Calculated properties

formula & case & method & remark & E_bind(H) w.r.t. H_i 5.1 Å into GaN, positive if bound, E_F at CBM(GaN) [eV] \\
\hline
Ga vacancy-H complex in the near-interface region of Al2O3 on (0001) GaN & 3.4 Å into the GaN from its (0001) gallium-face interface with Al2O3 (interface 1) & r²SCAN & one site in one model; not checked against measurements & 3.39 \\